Calculations on the reaction O-H* + NiCp2 → O-Ni(C5H5)* + CpH (NiCp2 = bis(cyclopentadienyl)nickel) at a full inhibitor layer of (dimethylamino)trimethylsilane (bound by SiMe3(NMe2) + H* → SiC3H9* + C2H7N; 0.7 per nm²) on methylated amorphous SiO2 (a model of SiOCH), with 2.8 Si-CH3 and 1.4 OH per nm² (1.45 nm² cell, gas at 10 Pa) with transition-state theory on rev-vdW-DF2//r2SCAN+rVV10 (remark: not checked against measurements; one patch of a glass that a learned potential made; the slab may have a lower form; with estimated vibrations) yield an activation energy for reaction out of the adsorbed state from the Arrhenius equation at 250 °C of 1.17 eV, a base-10 logarithm of the unimolecular rate constant from the adsorbed state in s⁻¹ at 250 °C of 0.4, a log10 kr (reverse reaction, kr in s⁻¹) at 250 °C of 6.8, a −kB d ln k_des/d(1/T) of the gaseous product at 250 °C of 0.75 eV, a log10 k in s⁻¹ for the product desorption step at 250 °C of 9.6 and a log10 of the reaction probability per surface collision at 250 °C of -11.7.
With transition-state theory on rev-vdW-DF2//r2SCAN+rVV10, we obtain for the reaction O-H* + HfCp(OMe)3 → O-Hf(C5H5)(OMe)2* + MeOH (HfCp(OMe)3 = (cyclopentadienyl)trimethoxohafnium) at a full inhibitor layer of (dimethylamino)trimethylsilane (bound by SiMe3(NMe2) + H* → SiC3H9* + C2H7N; 2.5 per nm²), less one molecule per cell, on OH-terminated amorphous HfO2 (6.7 OH nm⁻²) (1.19 nm² cell, gas at 10 Pa) (remark: not checked against measurements; one patch of a glass that a learned potential made; with estimated vibrations) an activation energy for reaction out of the adsorbed state from the Arrhenius equation at 250 °C of 0.81 eV, a base-10 logarithm of the unimolecular rate constant from the adsorbed state in s⁻¹ at 250 °C of 5.3 and a log10 of the reaction probability per surface collision at 250 °C of -7.3.
With transition-state theory on HSE06-D3(BJ)//r2SCAN+rVV10, we obtain for the reaction [C2H5O]* + Ru(tmm)(CO)3 → [C2H5O]Ru(tmm)(CO)2* + CO (Ru(tmm)(CO)3 = tricarbonyl(trimethylenemethane)ruthenium) at a full inhibitor layer of ethanol (bound by EtOH + OH* → C2H5O* + H2O; 5.7 per nm²) on wurtzite CoO(0001) with 5.7 bridging OH per nm² (a model of cobalt's native oxide) (1.40 nm² cell, gas at 10 Pa) (remark: not checked against measurements; from a constrained structure, not a true saddle; with estimated vibrations) an activation energy for reaction out of the adsorbed state from the Arrhenius equation at 250 °C of 5.01 eV, a base-10 logarithm of the unimolecular rate constant from the adsorbed state in s⁻¹ at 250 °C of -35.2 and a log10 of the reaction probability per surface collision at 250 °C of -50.3.
With transition-state theory on r2SCAN+rVV10, we obtain for the reaction [C4H9S]* + HfCpCl3 → Cl* + [C4H9S]Hf(C5H5)Cl2 (HfCpCl3 = trichloro(cyclopentadienyl)hafnium) at a full inhibitor layer of butanethiol (bound by BuSH → C4H9S* + ½ H2; 6.1 per nm²) on bare tungsten(110) (1.48 nm² cell, gas at 10 Pa) (remark: not checked against measurements; an inhibitor lifts off the surface, over an unknown barrier; from a constrained structure, not a true saddle; includes a rearrangement of the surface; the top may be a constrained point on the way into the layer; with estimated vibrations) an activation energy for reaction out of the adsorbed state from the Arrhenius equation at 250 °C of 2.99 eV, a base-10 logarithm of the Arrhenius A factor for reaction from the adsorbed precursor state in s⁻¹ at 250 °C of 12.2, a base-10 logarithm of the unimolecular rate constant from the adsorbed state in s⁻¹ at 250 °C of -16.6 and a log10 of the reaction probability per surface collision at 250 °C of -32.4.